{"compound": "TS1 (aqueous Ga–O cleavage by HF2⁻, GaCl2(H2O)-OGa(OH)2(H2O) cluster model of Ga2O3)", "system": "3 further explicit waters, etchant at 1 mol/L, a path on which the metal first binds the new group; at this point: Ga-F forms", "method": "B3LYP-D4/C-PCM", "Ga-O distance (bond to the leaving group) [Å]": 1.872, "magnitude of the imaginary frequency [cm-1]": 121, "Ga-F distance (forming bond) [Å]": 2.528, "angle between the forming bond and the bond to the leaving group [degrees]": 80}